compound & case & functional & remark & result \\
\hline
(0001) surface of β-Si$_{3}$N$_{4}$ with OH and NH coverages of 6.0 and 6.0 nm⁻² & F atom (bonded to Mo; accepting 2 H bonds from N) of intact adsorbed MoF6, adsorbate coverage of 0.67 per nm² & PBEsol ΔSCF on r2SCAN+rVV10 geometries & not checked against measurements; the surface is metastable, as it has a lower form; a bond of the surface opens; less sure, as electrons probably drifted into a level that the hole pulls down & F 1s binding energy minus that of F bonded to Mo in gaseous MoF$_{6}$ -3.46 eV \\
hexagonal gallium mononitride & iridium interstitial (Ir$_{i}$), charge -1, atom: Ga with 2 N at 1.86 to 1.90 Å and 1 Ir at 2.19 Å, 2.2 Å from the defect & r2SCAN ΔSCF & such values missed their lab check, which had only other elements & ΔE$_{B}$(Ga 2p) relative to the perfect crystal -0.42 eV; Ga 2p initial-state CLS vs. defect-free bulk -0.03 eV; final-state contribution to the Ga 2p core-level shift relative to the perfect crystal -0.39 eV \\
La on Ru's site in a stack of amorphous Al2O3 between Ru(0001) electrodes & in the electrode's outer plane at interface 1, at a site bonded to 1 O + 9 Ru, 10.5×10¹³ per cm² & r2SCAN & one site in one model; only its sign was checked against measurements & ΔΦ$_{B}$,n (> 0 when the effective work function increases) 0.18 eV \\
vacuum-separated HfO$_{2}$ (101) slab containing 6 cation planes and constructed from the non-centrosymmetric orthorhombic structure (space group Pca2_1) & polar axis: c, supercell: 1×2, negative-to-positive face transfer: 1 O²⁻ per 73 Å² & LDA on r2SCAN+rVV10 geometries & not checked against measurements; the bare film is only metastable & energy of the modified slab minus that of the bare slab, per pair of charges added to the faces -1.763 eV \\